Computed values

Calculations on a fluorine–fluorine defect pair (F_{i}–F_{O}) in ZnGaInO4 (P2/m, No. 10) (Ga and Zn ordered in rows, charge +2, spin 1, on the O site with 2 Ga and 2 Zn at a mean 1.99 Å, about C1 symmetry, nucleus: Ga with 5 O at 1.87 to 2.07 Å, 1.94 Å from the atom with the most spin) with DD-PBE0 on HSE06 geometries (remark: the defect's images may have set the spin's place; the isotropic part lacks core polarization) yield an isotropic hyperfine parameter a(⁶⁹Ga) of -35.6 MHz and a ⁶⁹Ga anisotropic hyperfine parameter b (A∥ = a + 2b) of 0.41 MHz. Calculations on ring fragment cyclo[C(CHCH)CHCHCHCH] adsorbed on the Al-terminated RuAl(100) facet with RPBE//rev-vdW-DF2 (remark: the same calculation in rev-vdW-DF2 missed its lab check) yield a formation energy (reference species: CH4(g), H2(g)) of 9.03 eV. Calculations on a shorted capacitor of tetragonal (P4mm) BaTiO3 (001) between SrO-ended SrMoO3(001) electrodes (17 cation planes thick, ending in TiO2, cubic perovskite SrMoO3 strained to fit the film, abrupt single-domain model, planes counted from the interface that the polarization points away from) with r²SCAN+rVV10 (remark: not checked against measurements) yield an out-of-plane polar displacement of cations relative to anions in cation layer 13 of 0.09 angstrom, an out-of-plane polar displacement of cations relative to anions in cation layer 14 of 0.06 angstrom, an out-of-plane polar displacement of cations relative to anions in cation layer 15 of 0.06 angstrom, an out-of-plane polar displacement of cations relative to anions in cation layer 16 of 0.03 angstrom and an out-of-plane polar displacement of cations relative to anions in cation layer 17 of -0.01 angstrom. With PBE0-D3(BJ)//ωB97X-D3(BJ), we obtain for the gas-phase oxidative addition Ir(Me-amd)(CO)2 + HCl → IrH(Me-amd)Cl(CO)2 (Me-amd: N,N'-dimethylacetamidinate) (remark: the same calculation in ωB97M-V missed its lab check on activation energies) a ΔH‡ (298 K, singlet path, vs. separated reactants) of 39.0 kJ/mol. Calculations on the gas-phase DEA reaction GeOCl2 + e⁻ → GeOCl⁻ + Cl with CCSD(T)//ωB97X-D3(BJ) (remark: not checked against measurements) yield a thermochemical threshold E_th(0 K) of -0.19 eV. Calculations on a C atom (bonded to 3 H and N; C-N 1.46 Å) of intact adsorbed Zr(NMe2)4 on amorphous Si3N4 with 4.3 NH2 and 4.3 NH per nm² (coverage 0.86 per nm²) with r²SCAN+rVV10 (remark: one small patch, and a learned potential made the glass; the surface is metastable, as it has a lower form; partly dissociated, with a bond stretched by over 18%; a bond of the surface opens) yield a shortest C–H bond length of 1.09 angstrom, a max. C-H bond distance of 1.10 angstrom and a height along the surface normal, measured from the adsorbate-free slab's topmost heavy atom of 0.5 angstrom. Calculations on polar o-ZrO2 (Pca2_1) with a cation sublattice that is 12.5% Mo and 6.25% vacant, the vacancies compensating the Mo (cell and ions relaxed to zero stress, single Zr26Mo4O64 SQS cell, single-domain state, 1 along the long axis, 3 along P measured from the fluorite phase) with DFT (PBEsol) (remark: not checked against measurements) yield an elastic tensor component C11 of 207 GPa, an elastic tensor component C22 of 288 GPa, an elastic tensor component C33 of 297 GPa, an elastic tensor component C23 of 98 GPa, an elastic tensor component C13 of 62 GPa and an elastic tensor component C12 of 87 GPa. With ωB97X-D3(BJ), we obtain for gaseous Zr(CF3)Cl3⁺ (doublet, rearranged, cation of: trichloro(trifluoromethyl)zirconium) a zero-point energy of 0.451 eV, an ω_min (harmonic) of 20 cm-1 and a max. harmonic vib. freq. of 1446 cm-1. With hybrid DFT (HSE06), we obtain for an Al atom (bonded to 1 O at 1.78 Å and 3 N at 1.84 to 1.95 Å; 0.8 Å into the amorphous Si3N4 from the interface) in a stack of amorphous Si3N4 capped with amorphous Al2O3 (remark: one small model of the interface) a ground-state IAO charge of Al of 1.21 e. Calculations on oxygen-site carbon in α-quartz SiO2 (charge -1, spin 1/2, about C1 symmetry, nucleus: Si with 3 O at 1.65 to 1.66 Å and 1 C at 1.74 Å, 1.74 Å from the atom with the most spin) with r²SCAN on HSE06 geometries (remark: the isotropic part lacks core polarization) yield an isotropic ²⁹Si hyperfine parameter A_iso of 47.2 MHz and a ²⁹Si anisotropic hyperfine parameter b (with A∥ = a + 2b) of -3.83 MHz. Calculations on the gas-phase dissociative ionization e⁻ + SnMeBr2 → SnBr2⁺ + CH3 + 2 e⁻ with r²SCAN-D4//ωB97X-D3(BJ) (remark: not checked against measurements) yield a thermochemical threshold E_th(0 K) of 10.31 eV. Calculations on wurtzite Al0.75Sc0.25N with Zn on 18.8% of the cation sites and compensating vacancies on 6.25% of the N sites (stress-free, one quasi-random Al27Sc12Zn9N45 cell, single domain) with DFT (r2SCAN) (remark: not checked against measurements) yield a piezoelectric coefficient e33 of 2.08 C/m2, a piezoelectric coefficient e31 of -0.51 C/m2, a piezoelectric coefficient e15 of -0.20 C/m2 and an effective piezoelectric stress coefficient e31,f of a clamped film of -1.70 C/m2. Calculations on the reaction hfac* → CF3CCHC(CF3)O* + O* on Al-terminated θ-CuAl2(001) (hfac: hexafluoroacetylacetonate) with optB88-vdW//rev-vdW-DF2 (remark: not checked against measurements; the surface itself rearranges) yield a ΔE of reaction with adsorbates at infinite separation of -1.30 eV. Calculations on an O atom (bonded to 2 Ga and 1 Zn at 1.84 to 2.15 Å) in In-Ga-Zn oxide (amorphous, 1:1:2 metal atomic ratio) (defect-free quenched configuration #3) with HSE06 on r²SCAN geometries (remark: such values missed their lab check; a learned potential made the glass) yield a ¹⁷O quadrupole coupling constant (C_Q) of 5.15 MHz. With DFT (r2SCAN), we obtain for Zn2Sc (P6_3/mmc, No. 194) (DFT-r2SCAN optimised crystal structure) a Fermi velocity averaged over the Fermi surface of 3.17 ×10⁵ m/s. With DFT (PBEsol), we obtain for w-Al0.75Sc0.25N:La with La at 16.7% of cation sites ((0001) thin film under +1% biaxial strain, one quasirandom Al28Sc12La8N48 supercell, monodomain state) (remark: not checked against measurements) a piezoelectric coefficient e33 of 2.45 C/m2, a piezoelectric coefficient e31 of -0.66 C/m2, a piezoelectric coefficient e15 of -0.49 C/m2 and an effective piezoelectric stress coefficient e31,f of a clamped film of -2.19 C/m2. With HSE06-D3//r²SCAN+rVV10, we obtain for N2O adsorbed on fluorinated rutile TiO2(110), with 5.2 terminal F and 5.2 bridging F per nm² (coverage 0.87 per nm², intact) (remark: not checked against measurements; depends on the slab's thickness; the surface is metastable, as it has a lower form) an adsorption energy (negative if bound) of -0.22 eV. Calculations on a substitutional gold dopant in diamond (C) (minimum-energy configuration at every charge state) with DD-r²SCAN (remark: the spin is unsure) yield a (+/0) charge transition level above the VBM of 1.79 eV, a rate of change with pressure of E_T − E_V for the (+1/0) level of 3 meV/GPa and a pressure coefficient of the depth of the (+1/0) charge transition level below the conduction band edge of 2 meV/GPa. With a collision-limit estimate on CCSD(T)//PBE0-D3(BJ), we obtain for the gas-phase reaction ScCp2(OSiMe3) → ScCp2 + OSiMe3 (remark: not checked against measurements) a log10 of the upper-bound first-order rate constant (s⁻¹) in the high-pressure limit at 200 °C of -39.7, a log10 of the upper-bound first-order rate constant (s⁻¹) in the high-pressure limit at 300 °C of -29.3 and a log10 of the upper-bound first-order rate constant (s⁻¹) in the high-pressure limit at 400 °C of -21.9. With ωB97X-D3(BJ), we obtain for gaseous Si(tBu)Cl3⁺ (doublet, cation of: (tert-butyl)trichlorosilane) a zero-point energy of 3.436 eV. With RPBE//rev-vdW-DF2, we obtain for the reaction MoO2(acac)2(g) + 1/2 CH3OH(g) → Mo(s) + 4 CH3CHO(g) + 5/2 CO(g) (acac: acetylacetonate) (remark: this method missed its lab check, putting depositions too far uphill) a reaction energy (electronic) of 4.71 eV, a Gibbs free energy change at 200 °C for gaseous reactants and products each at 1 bar of 0.23 eV, a Gibbs free energy change at 300 °C for gaseous reactants and products each at 1 bar of -0.61 eV and a Gibbs free energy change at 400 °C for gaseous reactants and products each at 1 bar of -1.44 eV. Calculations on the dissociation of adsorbed SiF3 into adsorbed SiF2 and adsorbed F on the Si-terminated (021) surface of C49-TiSi2 (indexed with a < c < b) with harmonic transition-state theory on rev-vdW-DF2 (remark: this method missed its lab check on barriers) yield a log10 of the rate constant of the forward reaction in s⁻¹ at 200 °C of 4.9, a log10 of the rate constant of the forward reaction in s⁻¹ at 300 °C of 6.2, a log10 of the rate constant of the forward reaction in s⁻¹ at 400 °C of 7.2 and a 300 °C reverse rate constant per site at unit coverages, log10(k/s⁻¹) of 7.6. Calculations on atomic P adsorbed on Ni/Si-terminated NiSi(010) (axes b < a < c) with RPBE//rev-vdW-DF2 (remark: the same calculation in rev-vdW-DF2 missed its lab check) yield a formation energy (reference species: PH3(g), H2(g)) of -1.07 eV. Calculations on an O atom (bonded to 2 In and 2 Zn; 3.73 Å from the defect) at an O vacancy (charge 0; the missing O was bonded to 2 In and 2 Zn; nearest metals In at 2.0 Å, Zn at 2.0 Å, Zn at 2.1 Å, In at 2.4 Å and Zn at 3.4 Å) in amorphous In-Zn oxide (In:Zn = 1:2) with HSE06 on r²SCAN geometries (remark: such values missed their lab check; a learned potential made the glass; it may ionize in a larger cell) yield a ¹⁷O quadrupole coupling constant (C_Q) of -3.71 MHz. Calculations on Zn-Hf co-doped wurtzite GaN with 25% Zn and 25% Hf on the cation sites (stress-free, one Ga24Zn12Hf12N48 SQS, most favourable unconstrained ferroelectric reversal path identified in a cell of 48 f.u.) with DFT (r2SCAN) (remark: not checked against measurements) yield a barrier height for polarization switching of 72.4 meV per formula unit. Calculations on carbon-site vanadium in 4H-SiC (4H structure, vanadium shifted off the quasicubic carbon site to an interstitial-like position next to the vacancy, charge state +3) with PBEsol (partly with r²SCAN force constants) + T-matrix (remark: not checked against measurements; the defect's scattering is probably a little low; a weak resonance can come from the cell's size; from a small supercell, whose images affect the defect strongly) yield a resonance frequency for phonon scattering of 4.0 THz. Calculations on a substitutional manganese dopant in bcc Nb with DFT (PBEsol) (remark: this method makes the host too soft in shear; this method missed its lab check) yield a formation energy relative to the unstrained crystal at -1.5% hydrostatic volume strain of -128 meV, a formation energy relative to the unstrained crystal at +1.5% hydrostatic volume strain of 124 meV, a strain-induced shift in formation energy, uniaxial stress along [100], ε = -1% of -28 meV and a strain-induced shift in formation energy, uniaxial stress along [100], ε = +1% of 24 meV. With r²SCAN+rVV10//rev-vdW-DF2, we obtain for the dissociation of adsorbed SiCl2(CH3)2 into adsorbed SiCl(CH3)2 and Cl on W(110) (remark: not checked against measurements) a ΔE of reaction with adsorbates at infinite separation of -2.13 eV. With CCSD(T)//ωB97X-D3(BJ), we obtain for the gas-phase dissociative ionization e⁻ + RhHCl2 → RhHCl⁺ (rearranged) + Cl + 2 e⁻ (remark: not checked against measurements; a large triples correction; a ground state's spin is unsure) a thermochemical threshold E_th(0 K) of 11.04 eV. Calculations on GeCl4 on clean α-Al2O3(0001) (undissociated, 0.73 molecules/nm²) with HSE06-D3//r²SCAN+rVV10 (remark: not checked against measurements; at best metastable, as a reacted form is lower in r2SCAN+rVV10) yield an adsorption energy (negative if bound) of -0.95 eV. Calculations on the gas-phase reaction Ir(Me-amd)(chd) + H2 → IrH(chd) + HMe-amd (Me-amd: N,N'-dimethylacetamidinato, chd: 1,3-cyclohexadiene) with transition-state theory on r²SCAN-D4//PBE0-D3(BJ) (remark: not checked against measurements; the saddle lies below the separated products; oxidative addition wasn't searched) yield a base-10 logarithm of the per-molecule reaction rate in s⁻¹ at 200 °C and p(co-reactant) = 100 Pa of -5.0, a base-10 logarithm of the per-molecule reaction rate in s⁻¹ at 300 °C and p(co-reactant) = 100 Pa of -2.2 and a base-10 logarithm of the per-molecule reaction rate in s⁻¹ at 400 °C and p(co-reactant) = 100 Pa of -0.3. Calculations on an O atom (bonded to 3 In; to 3 In and 1 Zn without the defect; 2.57 Å from the defect) at an O vacancy (charge +2; the missing O was bonded to 1 In, 1 Ga and 2 Zn; nearest metals Zn at 2.1 Å, In at 2.5 Å, Ga at 2.6 Å, Zn at 2.7 Å and Zn at 3.5 Å) in In-Ga-Zn oxide (amorphous, 4:2:3 metal atomic ratio) with HSE06 on r²SCAN geometries (remark: such values missed their lab check; a learned potential made the glass; includes a lasting rearrangement of the glass) yield a ¹⁷O quadrupole coupling constant (C_Q) of 4.88 MHz.